{"compound": "monoclinic Sc4Te4Se", "space_group": "C2/m, #12", "method": "PBEsol", "bulk modulus [GPa]": 54}
{"compound": "cubic GaIn2NaF6", "space_group": "Fm-3m, #225", "method": "PBEsol", "theoretical widest gap in the density of states around EF [eV]": 3.070, "theoretical E_LUMO − E_HOMO [eV]": 3.070}
{"compound": "tetragonal AlGaSb2", "space_group": "P-4m2, #115", "system": "substitutional Sn impurity at the Ga site (Sn_Ga) (site 1 of 2), 1 out of 6", "method": "HSE06", "theoretical widest gap in the density of states around EF [eV]": 0.818, "theoretical E_LUMO − E_HOMO [eV]": 0.000}
{"compound": "BaGa2Si2", "space_group": "Cmcm", "method": "BEEF-vdW", "density of states N(E) averaged over approximately EF ± 0.2 eV [states/eV per atom]": 0.152}
{"compound": "trigonal Al2B6N5P3", "space_group": "P3m1, #156", "method": "TM", "remark": "doubtful: it includes the strain energy of another functional's geometry", "formation energy [eV atom⁻¹]": -0.51}
{"compound": "orthorhombic Pb4BaSe5 (010)", "space_group": "Immm, #71", "system": "film thickness 12.4 Å", "method": "BEEF-vdW", "VBM depth below vacuum [eV]": 4.48}
{"compound": "rock-salt InAs (001)", "system": "film thickness 11.3 Å", "method": "r2SCAN+SOC", "remark": "doubtful", "density of states N(E) averaged over approximately EF ± 0.2 eV [states/eV per atom]": 0.493}
{"compound": "zircon-type VScO4", "system": "substitutional Ta impurity at the vanadium site (Ta_V), 1 out of 6", "method": "PBEsol", "substitutional energy [eV]": -0.43}
{"compound": "hexagonal MoTiCN", "space_group": "P6_3mc, #186", "system": "neutral antisite Mo on the Ti sublattice (Mo_Ti), supercell of 32 atoms", "method": "PBEsol", "density of states N(E) averaged over approximately EF ± 0.4 eV [states/eV per atom]": 0.637, "spin polarization near the Fermi level [%]": 1.29, "cell spin magnetic moment [μ_B]": 2.402, "max. atomic spin moment ms [μ_B]": 0.285}
{"compound": "monoclinic Ir4PdTi11", "space_group": "Cc, #9", "system": "two widely spaced dopants", "method": "r2SCAN+SOC", "density of states N(E) averaged over approximately EF ± 0.4 eV [states/eV per atom]": 1.067}
{"compound": "SrO4Cl2", "system": "neutral Sr vacancy (V_Sr) in a sheet, 28-atom host supercell, chemical potentials taken from the elemental phases", "method": "PBEsol", "formation energy [eV]": 8.01}
{"compound": "monoclinic Ge6S3Se2Te", "space_group": "Cm, #8", "system": "neutral antisite Se on the Ge sublattice (Se_Ge) (next to 4 S, 1 Se and 1 Te), supercell of 36 atoms", "method": "PBEsol", "theoretical widest gap in the density of states around EF [eV]": 0.216, "theoretical E_LUMO − E_HOMO [eV]": 0.000}
{"compound": "CdHgS2", "space_group": "R-3m", "system": "(10-10) surface, 5.9 Å film", "method": "PBEsol", "E_vac − E_CBM [eV]": 4.14}
{"compound": "ScHf3Te8", "space_group": "C2/m", "method": "HISS", "density of states N(E) averaged over approximately EF ± 0.4 eV [states/eV per atom]": 0.220}
{"compound": "tetragonal In3PdSc4", "space_group": "P4/mmm, #123", "system": "substitutional W impurity at the Sc site (W_Sc) (12-fold site), W doping level: 25%", "method": "MGGAC", "density of states N(E) averaged over approximately EF ± 0.4 eV [states/eV per atom]": 0.893}
{"compound": "tetragonal Al4CuCoRu2", "space_group": "P4mm, #99", "method": "HSE06", "magnetic moment [μB per atom]": 0.12}
{"compound": "tetragonal CoRhSr2Si2", "space_group": "P-4m2, #115", "system": "neutral Co vacancy (V_Co), 24-atom host supercell, chemical potentials taken from the elemental phases", "method": "r2SCAN+rVV10", "formation energy [eV]": 1.90}
{"compound": "hexagonal GaTi2N", "space_group": "P6_3/mmc, #194", "system": "substitutional Nb impurity at the Ti site (Nb_Ti), 1 out of 16", "method": "HISS", "density of states N(E) averaged over approximately EF ± 0.4 eV [states/eV per atom]": 0.291}
{"compound": "Ir2Ni", "space_group": "Immm", "system": "(100) surface, 12.1 Å film", "method": "optB88-vdW", "remark": "doubtful: it includes the strain energy of another functional's geometry", "specific surface energy [J/m^2]": 3.12}
{"compound": "Hf2FeCo6", "space_group": "C2/m", "method": "MACE-MPA-0 (machine-learned potential)", "formation energy [eV atom⁻¹]": -0.25}
{"compound": "hexagonal Al3Ir", "space_group": "P6_3/mmc, #194", "system": "substitutional Li impurity at the Ir site (Li_Ir), Li doping level: 5.56%", "method": "PBEsol", "density of states N(E) averaged over approximately EF ± 0.4 eV [states/eV per atom]": 0.239}
{"compound": "tetragonal Pd3MgCa2Sb4", "space_group": "P-4m2, #115", "system": "neutral Sb self-interstitial (Sb_i), 30-atom host supercell, chemical potentials taken from the elemental phases", "method": "PET-OMat-S (machine-learned potential)", "formation energy [eV]": 1.72}
{"compound": "triclinic C3NH5Br", "space_group": "P-1, #2", "system": "2D form, layer count 2", "method": "r2SCAN", "directional harmonic mean hole mass ⟨1/mh*⟩⁻¹ [m0]": 6.784}
{"compound": "VWAsP", "space_group": "Pmn21", "system": "(010) surface, 11.4 Å film", "method": "r2SCAN+SOC", "remark": "doubtful: it includes the strain energy of another functional's geometry", "specific surface energy [J/m^2]": 2.12}
{"compound": "orthorhombic Sn3HfO8", "space_group": "Immm, #71", "system": "neutral Sn vacancy (V_Sn) (site 2 of 2), supercell of 24 atoms", "method": "MS0", "cell spin magnetic moment [μ_B]": 4, "max. atomic spin moment ms [μ_B]": 0.858}
{"compound": "monoclinic AlCu2Pt (010)", "space_group": "C2/m, #12", "system": "film thickness 8.3 Å", "method": "LDA", "remark": "doubtful: it includes the strain energy of another functional's geometry", "specific surface energy [J/m^2]": 2.40}
{"compound": "monoclinic BiPd4P", "space_group": "Cm, #8", "method": "r2SCAN+SOC", "remark": "doubtful: it includes the strain energy of another functional's geometry", "energy relative to the composition-weighted average of Pd2P and Pd2Bi in their Cmc21 forms [meV per atom]": 5.067}
{"compound": "rhombohedral Sc2SiSe (11-20)", "space_group": "R-3m, #166", "system": "film thickness 3.8 Å", "method": "LDA", "E_vac − E_CBM [eV]": 4.24}
{"compound": "AgCu2", "space_group": "P-3m1", "system": "(11-20) surface, 4.0 Å film", "method": "HSE06", "remark": "doubtful: it includes the strain energy of another functional's geometry", "specific surface energy [J/m^2]": 1.13}
{"compound": "monoclinic InAu2Sb", "space_group": "Pm, #6", "method": "TM", "remark": "doubtful: it includes the strain energy of another functional's geometry", "energy relative to the composition-weighted average of AuSb and AuIn in their P21/m forms [meV per atom]": 19.69}
{"compound": "layered perovskite TiLaNaO4 (100)", "system": "film thickness 3.7 Å", "method": "r2SCAN+D3(BJ)", "specific surface energy [J/m^2]": 0.99}
{"compound": "SrNiPb3", "space_group": "I4mm", "method": "PET-OMat-S (machine-learned potential)", "volume per atom [Å3/atom]": 28.1}